First-principles data

Formula  Space group  System  Method  Remark  Result  expt.
Zr2O2SeS  P4/nmm  -  r2SCAN+rVV10  -  bulk modulus 162 GPa  -
Pt3InN(310) surface  Pm-3m  -  r2SCAN  perhaps lowered by a distortion  surface energy 0.31 J/m2  -
ScVC2  P63/mmc  -  r2SCAN  -  volume 10.6 Å³/atom  -
GeSi8C9  P3m1  compare: mixture  RPBE against the same mixture relaxed again  -  energy in RPBE above the mixture of its competing phases 62 meV per atom  -
LiTlAgInSe4  I-4  -  r2SCAN+rVV10  -  shear modulus 13 GPa; Young's modulus 34 GPa  -
KLiTlMgSbSe4  R3m  -  r2SCAN+rVV10  -  net magnetic moment 0.00 μB/atom  -
Rh7PdZn6Te  P3m1  -  r2SCAN  -  shear modulus 62 GPa; Young's modulus 166 GPa  -
Na7CuCl8  Fm-3m  -  r2SCAN+rVV10  -  density 2.55 g/cm³; energy above competing phases 40 meV/atom; cohesive energy 3.33 eV/atom  -
BaO  F-43m  -  r2SCAN+rVV10  -  shear modulus 8 GPa; Young's modulus 22 GPa  BaO (Fm-3m): shear modulus 36.7 GPa
PdPt4Au  C2/m  -  r2SCAN  -  volume 15.6 Å³/atom  -
GdCuHg6Cd8Te8Se8  Pm  -  r2SCAN+rVV10  the magnetic order is undecided  largest atomic moment 7.02 μB; magnetisation 0.08 T; lead of parallel spins over the best other order -1 meV per magnetic atom  -
ordered Hf0.5Zr0.5Ag  P4mm  -  r2SCAN  -  formation energy -0.12 eV/atom  -
RhTiCl6  C2  -  r2SCAN+U  -  bulk modulus 20 GPa  -
RbNbTe2  P63/mmc  -  r2SCAN  -  bulk modulus 46 GPa  -
Na2Pd2N  P4/mmm  -  r2SCAN  -  formation energy 0.01 eV/atom  -
BaCu6CdIn6O14  R-3  -  HSE06  -  theoretical least direct gap 1.94 eV; density 6.25 g/cm³  -
MoPo2O7  Pmn21  -  HSE06  -  theoretical band gap 4.26 eV  -
Ni4Cu4GaAl7  P4mm  -  r2SCAN  -  formation energy -0.43 eV/atom  -
Mg24CrV5O30  P-1  -  r2SCAN+U  -  bulk modulus 170 GPa  -
Ba2Ag2ThTe5  C2/m  -  HSE06  -  theoretical band gap 1.09 eV  -
Hf3Si21N32  P-6  -  r2SCAN  -  shear modulus 123 GPa; Young's modulus 311 GPa  -
BaNi2(AsO4)2  R-3  -  r2SCAN+U+rVV10  -  bulk modulus 75 GPa  -
CoW3N6  Cm  -  r2SCAN  -  density 10.87 g/cm³; energy above competing phases 293 meV/atom; cohesive energy 5.87 eV/atom; states at Fermi level 0.53 per eV per atom  -
Hg(HF)(OH)F  P21  -  r2SCAN+rVV10  -  volume 11.2 Å³/atom  -